formula	space group	case	method	result
D024 ZrPd3	P6_3/mmc	neutral vacancy on the Pd sublattice (V(Pd)), Pd-rich limit	r2SCAN	formation energy 2.17 eV
Sr2Cu2ThS5	C2/m	(10-1) facet	r2SCAN	surface energy 0.38 J/m^2
BaIr	R-3m	-	r2SCAN	enthalpy of formation -0.31 eV atom⁻¹
LaSb3Se6	P2_1/m	-	HSE06	calculated bandgap 1.25 eV